First-principles data

compound, system, theory, remark, "log10 of the equilibrium fractional coverage by the intact molecule, ignoring reactions (400 °C)"
"native oxide of Co metal (wurtzite CoO(0001) model, 5.7 bridging OH groups per nm²)", "MoCl5 adsorbed on a full inhibitor layer of butylphosphonic acid (bound by BuPO3H2 → PC4H10O3* + H*; 2.8 per nm²), surface cell area 1.40 nm², p = 10 Pa", transition-state theory on r2SCAN+rVV10, not checked against measurements; with estimated vibrations, 0.0